Crystal  Symmetry  Case  Method  Surface energy [J/m2]
CdSb₂S₄  C2/m  (10-2) slab  DFT-r2SCAN  0.19